Computed values

Q: What does r2SCAN give for Sb on Y's site in cubic Y2O3 [Ia-3] (on the Y site with 6 O neighbours at a mean 2.28 Å, net spin 0 μB at charge 0 and 1 μB at charge -1, in a metastable form at charge 0) (remark: one charge is never the lowest (negative U); one vibration describes it poorly; from an extrapolated curve; such barriers missed their lab check, and real ones can be far lower)?
A: The classical capture barrier from the configuration-coordinate curves (electron capture at charge 0) is 0.18 eV and the Marcus capture barrier (electron capture at charge 0) is 0.13 eV.

Q: What does HSE06 on r2SCAN geometries give for hexagonal ZnO (P63mc) with Ce substituting for 2.78% of the Zn atoms (1.2×10²¹ cm⁻³) (periodic charge-neutral dopants, lattice of the undoped crystal from r2SCAN, site point group m, no spin-orbit coupling) (remark: this method missed its lab check; another form is close in energy, and other methods may prefer it)?
A: The rise of the absorption edge (undoped host with as many electrons in rigid bands) is 1.320 eV, the optical effective mass (undoped host with as many electrons in rigid bands) is 0.447 m_e and the unscreened plasma energy (undoped host with as many electrons in rigid bands) is 1.90 eV.

Q: What does r2SCAN on HSE06 geometries give for Ga replacing P (Ga(P)) in cubic InP [No. 216] (charge +3, spin 1/2, about Cs symmetry, nucleus: In with 4 P at 2.54 to 2.58 Å, 6.51 Å from the atom with the most spin, mean of 2 alike) (remark: this charge is never the stable one; the isotropic part lacks core polarization; in a test radical the isotropic part was over 25% off the all-electron value)?
A: The isotropic ¹¹⁵In hyperfine coupling a is 14.5 MHz and the axial ¹¹⁵In hyperfine coupling b (A∥ = a + 2b) is 4.48 MHz.

Q: What does HSE06 on r2SCAN geometries give for an extra Co atom in H-free amorphous silicon oxycarbide with 9% C (energetically preferred site of each cell, arithmetic mean over cells) (remark: not checked against measurements; the glass is a bond-switching model)?
A: The transition level above valence band (+2/+1) is 2.17 eV, the transition level above valence band (+1/0) is 3.04 eV and the transition level above valence band (0/-1) is 4.32 eV.

Q: What does HSE06 give for C on N's site next to O on N's site in wurtzite AlN [P63mc] (charge +1, spin 1/2, about C1 symmetry, nucleus: N with 4 Al at 1.89 to 1.91 Å, 3.0 Å from the atom with the most spin)?
A: The principal ¹⁴N hyperfine value (smallest in size) is 3.80 MHz, the principal ¹⁴N hyperfine value (middle in size) is 3.87 MHz, the principal ¹⁴N hyperfine value (largest in size) is 14.5 MHz and the core-polarization part of the isotropic ¹⁴N hyperfine coupling is -3.40 MHz.

Task: estimate the r2SCAN result for a Ga atom (bonded to 4 O; 3.35 Å from the defect) at an O vacancy holding one H (charge -1; as H on metal; the missing O was bonded to 3 Ga; nearest metals Ga at 1.5 Å, Ga at 1.8 Å, Ga at 2.2 Å, Ga at 3.3 Å and Ga at 3.4 Å) in amorphous Ga2O3 (remark: not checked against measurements; a learned potential made the glass; metals trap two of the electrons; without the cell's charged background, about 0.2 eV higher per unit of positive charge; with the core hole its sign may differ).
Answer: initial-state Ga 1s binding-energy shift (relative to its element's mean in the defect-free film) -0.07 eV and initial-state Ga 1s binding-energy shift (relative to the same atom without the defect) -0.21 eV

Q: What does ωB97M-V/SMD//B3LYP-D4 give for the aqueous cleavage of the Si-O bond of Si(CH3)(OH)2-OH (a cluster model of a low-k organosilicate) by OH⁻ (3 further explicit waters, etchant at 1 mol/L, associative path) (remark: this method missed its lab check)?
A: The gas-phase electronic part of the Gibbs energy barrier at 25 °C is -97.8 kJ/mol, the continuum solvation part of the Gibbs energy barrier at 25 °C is 71.7 kJ/mol, the zero-point part of the Gibbs energy barrier at 25 °C is 17.2 kJ/mol, the thermal enthalpy part of the Gibbs energy barrier at 25 °C is -4.8 kJ/mol and the entropic (-TΔS) part of the Gibbs energy barrier at 25 °C is 62.4 kJ/mol.

Task: estimate the ωB97M-V//ωB97X-D3(BJ) result for the gas-phase ligand exchange Rh(EtCp)(CO)2 + AlCl3 → RhCl(CO)2 + Al(EtCp)Cl2.
Answer: Eckart tunneling factor at the highest transition state (100 °C) 1, Eckart tunneling factor at the highest transition state (200 °C) 1, Eckart tunneling factor at the highest transition state (300 °C) 1 and Eckart tunneling factor at the highest transition state (400 °C) 1

Q: What does HISS give for an O vacancy near the interface of SiO2 on the polar faces of 4H-SiC (model 3) (3.8 Å into the amorphous SiO2 from interface 1, the Si face, (0001), of 4H-SiC against SiO2, at a site bonded to 2 Si) (remark: one site in one model; a metastable level in HSE06; includes a wider rearrangement of the stack; the carrier is trapped on other atoms nearby; its rebonding leaves an atom further out short of a bond; the same calculation in HSE06 missed its lab check)?
A: The transition level above valence band of 4H-SiC (+1/0) is 1.07 eV.

Task: estimate the r2SCAN+rVV10 with PBEsol's Born charges and ε∞ result for a (110) superlattice of perovskite BaTiO3 and BaSnO3 (3 and 1 cation planes in turn, stress-free, space group Pmm2, pseudocubic axes a ≤ b, single domain at 0 K and fixed strain) (remark: this method missed its lab check; the cell is polar, so this may be a frozen ferroelectric's response).
Answer: permittivity between fields of ±1 MV/cm (normal to the layers) 64.6, polarization induced by 1 MV/cm (normal to the layers) 5.63 μC/cm² and energy density stored at 1 MV/cm (normal to the layers) 2.77 J/cm³

Task: estimate the PBE0-D3(BJ)//ωB97X-D3(BJ) result for the product complex of the gas-phase protolysis Pt(CH3)3Cp + CH3C(O)OH → Pt(CH3C(O)O)(CH3)2Cp + CH4 (singlet state) (remark: not checked against measurements).
Answer: enthalpy at 298 K relative to the separated reactants -19.8 kJ/mol

Q: What does r2SCAN with half a core hole give for an O atom (neighbours Ga at 1.84 Å (which has 4 O), Ga at 1.88 Å (5 O), In at 2.23 Å (6 O)) in In-Ga-O in the amorphous phase (In:Ga at. ratio 1:2) (quench 4, defect-free, rearranged to lower energy, 1 eV broadening, energies calibrated to expt. ZnO peak) (remark: not checked against measurements; a learned potential made the glass)?
A: The peak cross-section of the O K-edge absorption (1st of 4 peaks) is 0.89 Mb, the peak cross-section of the O K-edge absorption (2nd of 4 peaks) is 0.90 Mb, the peak cross-section of the O K-edge absorption (3rd of 4 peaks) is 1.35 Mb and the peak cross-section of the O K-edge absorption (4th of 4 peaks) is 0.44 Mb.

Task: estimate the r2SCAN result for an O atom (neighbours Zn at 1.96 Å (which has 4 O), Ga at 2.03 Å (5 O), In at 2.11 Å (6 O), In at 2.29 Å (5 O); 2.42 Å from the defect) at interstitial H (charge -1; as H on metal; nearest metals Ga at 1.7 Å, Zn at 2.2 Å, In at 2.2 Å, Zn at 2.8 Å and In at 3.1 Å) in amorphous In-Ga-Zn oxide (In:Ga:Zn = 1:1:2) (remark: such values missed their lab check; a learned potential made the glass; usually not the lowest form at this charge; the sign means little, as η is near 1).
Answer: quadrupole coupling C_Q of ¹⁷O 1.33 MHz and field-gradient asymmetry η 0.89

Task: estimate the DD-PBE0 on HSE06 geometries result for a Ti interstitial defect (Ti(i)) in diamond-cubic Ge [No. 227] (at the measured lattice, charge +2, spin 1, about C3v symmetry, nucleus: Ge with 4 Ge at 2.45 to 2.57 Å and 1 Ti at 2.83 Å, 2.83 Å from the atom with the most spin, mean of 3 alike) (remark: the isotropic part lacks core polarization).
Answer: isotropic ⁷³Ge hyperfine coupling a 1.58 MHz and axial ⁷³Ge hyperfine coupling b (A∥ = a + 2b) -0.69 MHz

Q: What does rev-vdW-DF2 give for an ordered monolayer of the thiol C11H24OS (R-SH → RS* + ½ H2, R = 11-hydroxyundecyl) on clean Ir(111) single-crystal surface (surface density 4.49 molecules per nm², 2 in each cell) (remark: this kind of calculation missed its lab check)?
A: The monolayer thickness (from the uncoated surface's top atom to the molecules', not counting H) is 13.7 Å.

Q: What does r2SCAN on HSE06 geometries give for the Cl-Ga pair (Cl(C)–Ga(Si)) in 4H-SiC (4H polytype, charge +1, spin 1/2, on the hexagonal site of C and the hexagonal site of Si, about Cs symmetry, nucleus: Cl with 3 Si at 2.22 to 2.47 Å and 1 Ga at 2.36 Å, part of the defect, 2.47 Å from the atom with the most spin)?
A: The net spin on the atom (in its Voronoi cell) is 0.020 electrons.

Q: What does PBEsol give for the band of the O-H stretch of hydrogen-bonded OH bonded to Si (one mode per cell) at the reacting site after the step O-H* + O-MoOCl3* → (O)2MoOCl2* + HCl (earlier: MoOCl4 binds at O-H and loses Cl as HCl) on amorphous SiO2 slab bearing 4.1 OH per square nanometer of surface (supercell cross-section 1.5 nm²) (remark: one small patch, and a learned potential made the glass; another conformer than in r2SCAN+rVV10; the product may have lower forms)?
A: The mean length of the stretching bonds is 0.993 Å.

Q: What does rev-vdW-DF2//r2SCAN+rVV10 give for pristine hexagonal-phase La2O3(0001) slab after HBr adsorption at 0.8 per nm² (1.20 nm^2 surface supercell)?
A: The shift of the vacuum level from the unmodified surface (against the potential deep in the slab) is 0.40 eV.

Q: What does RPBE//r2SCAN+rVV10 give for an initially bare α-MoO3(010) slab carrying 3.1 adsorbed HBr per nm² (1.29 nm^2 surface supercell) (remark: a rebuilt layer, which a real surface needn't reach; the slab may be too thin)?
A: The shift of the vacuum level from the unmodified surface (against the potential deep in the slab) is -0.36 eV.

Q: What does r2SCAN+rVV10 give for a free-standing (010) film of 6 cation layers cut from polar orthorhombic (Pca21) ZrO2 (polar axis c, 2×1 cell, bare, doped with 2 Gd for Zr and 1 O vacancy per 54 Å² cell, dopants in the outermost cation layer) (remark: not checked against measurements)?
A: The mean effective coordination number of Gd is 5.0, the mean bond length of Gd is 2.224 Å, the mean Bader charge of Gd is 2.06 e, the shortest distance from Gd to Gd is 3.58 Å, the shortest distance from Gd to O vacancy is 2.10 Å and the mean change in the bond vectors far from the dopants is 0.02 Å.

Task: estimate the r2SCAN result for Zn-for-Ti substitution in amorphous Ti38B25N37 (average over sites) (remark: a learned potential made the glass).
Answer: Bader charge of Zn 0.81 e, Bader volume of Zn 11.5 Å³, magnetic moment of Zn 0 μB and distance from Zn to its nearest atom 2.02 Å

Q: What does r2SCAN+rVV10 give for a neutral Bi atom on Ge's site in (110) face of germanium capped with hydrogen atoms (periodic surface cell, 1.36 nm²)?
A: The mean length of the Bi atom's bonds to the host (in the top atomic layer) is 2.91 Å, the mean length of the Bi atom's bonds to the host (in the second atomic layer) is 2.79 Å, the mean length of the Bi atom's bonds to the host (in the third atomic layer) is 2.72 Å, the mean length of the Bi atom's bonds to the host (in the fourth atomic layer) is 2.71 Å, the mean length of the Bi atom's bonds to the host (in the sixth atomic layer) is 2.71 Å and the mean length of the Bi atom's bonds to the host (in the top atomic layer, without that site's H) is 2.72 Å.

Q: What does DD-PBE0 on HSE06 geometries give for the Al-F pair (Al(Ga)–F(i)) in hexagonal GaN (charge 0, spin 1/2, about Cs symmetry, nucleus: Ga with 4 N at 1.96 to 1.97 Å, 2.56 Å from the atom with the most spin) (remark: this charge is never the stable one; the isotropic part lacks core polarization)?
A: The isotropic ⁶⁹Ga hyperfine coupling a is -49.9 MHz and the axial ⁶⁹Ga hyperfine coupling b (A∥ = a + 2b) is 1.50 MHz.

Q: What does HSE06 on r2SCAN geometries give for a Zn atom (bonded to 4 O at 1.94 to 2.02 Å) (the lower in coupling of 2 such) in Ga-Zn-O in the amorphous phase (Ga:Zn at. ratio 1:2) (sample 7, generated by quenching, no defect introduced) (remark: such values missed their lab check; a learned potential made the glass)?
A: The quadrupole coupling C_Q of ⁶⁷Zn is -14.5 MHz.

Q: What does rev-vdW-DF2 give for the reaction Al(acac)* → Al* + acac* on Al/Cu-terminated η2-CuAl(001) (axes b < c < a) (acac: acetylacetonate) (remark: this method missed its lab check; DFT didn't follow the whole path)?
A: The activation barrier from the adsorbed reactant is 1.23 eV.

Task: estimate the harmonic transition-state theory on RPBE//rev-vdW-DF2 result for the decomposition of Al(C2H5)3* to Al(C2H5)2* + C2H5* on CH2CHCH2-covered Al/Rh-terminated RhAl(110) at 3.0 CH2CHCH2/nm² (cell cross-section 1.01 nm^2) (remark: the barrier may be too high, as the path starts above the reactants' lowest state; no saddle was found on the path; may be too fast, as any rise to the separated fragments isn't counted).
Answer: log10 of the reaction probability per collision from the gas (300 °C, if the layer doesn't block it) -22.2

Q: What does r2SCAN molecular dynamics give for the recoil ejection of H from the surface of slab of Si(100)-(2×1) with each dimer atom capped by one H and HF subsequently added at an areal density of 1.7 nm⁻² (single trajectory, topmost H bonded to 1 surface Si atom and given 3.699 eV of kinetic energy along the outward normal, 1.18 nm² supercell, T = 0 K)?
A: The greatest force pulling the H back is 2.96 eV/Å, the rise of the H at the greatest force is 0.53 Å, the angle of its flight from the normal (as the H comes clear) is 25 degrees, the kinetic energy of its lateral motion (as the H comes clear) is 0.04 eV, the kinetic energy of the slab (as the H comes clear) is 0.03 eV and the largest displacement in the slab (as the H comes clear) is 0.07 Å.

Q: What does optB88-vdW//rev-vdW-DF2 give for the reaction Al(CH3)2* + ZrF4* → Al(CH3)2F* + ZrF3* on Al-terminated D023-ZrAl3(110) (remark: the same calculation in rev-vdW-DF2 missed its lab check; the saddle has no imaginary mode on a rigid slab)?
A: The activation barrier from the separately adsorbed reactants is 0.62 eV.

Q: What does LAK on r2SCAN geometries give for an O atom (bonded to 4 In; 2.80 Å from the defect) at interstitial H (charge -1; as H on metal; nearest metals In at 1.8 Å, In at 2.2 Å, In at 2.8 Å, In at 3.0 Å and In at 3.3 Å) in In-Zn-O in the amorphous phase (In:Zn at. ratio 5:1) (remark: such values missed their lab check; a learned potential made the glass; the structure isn't a minimum in HSE06; usually not the lowest form at this charge)?
A: The quadrupole coupling C_Q of ¹⁷O is -1.83 MHz.

Task: estimate the PBEsol result for the band of the symmetric Ru-O stretch of O bonded to three Ru and Ti (the higher in wavenumber of 2 such; one mode per cell) at the reacting site after the step TiCl4 → TiCl3* + Cl* on Ru(0001), with a quarter layer of O in hcp hollows (2×2) (supercell cross-section 1.0 nm²) (remark: not checked against measurements; the product may have lower forms).
Answer: infrared intensity (per cell, field normal to the surface) 3.3 km/mol

Task: estimate the r2SCAN on r2SCAN+rVV10 geometries result for a C atom (bonded to 3 F and C; one of 2 alike) of intact adsorbed hexafluoroacetylacetone (enol) on amorphous Al2O3 with 7.2 F per nm² (coverage 0.90 per nm²) (remark: one small patch, and a learned potential made the glass; the surface is metastable, as it has a lower form).
Answer: Bader charge of C (ground state) 1.90 e, Bader charge of C (with the core hole, counting its charge) 0.92 e and adsorbate's gain of Bader electrons with the core hole (which overstates the charge transfer) 0.09

Task: estimate the G0W0@ωB97X-D3(BJ)//ωB97X-D3(BJ) result for gaseous Hdmae (name: 2-dimethylaminoethanol) (remark: not checked against measurements).
Answer: binding energy of occupied level 14 (counted from the highest, with levels of like energy grouped) 21.5 eV, binding energy of occupied level 15 (counted from the highest, with levels of like energy grouped) 23.2 eV, binding energy of occupied level 16 (counted from the highest, with levels of like energy grouped) 24.0 eV, binding energy of occupied level 17 (counted from the highest, with levels of like energy grouped) 28.8 eV and binding energy of occupied level 18 (counted from the highest, with levels of like energy grouped) 31.5 eV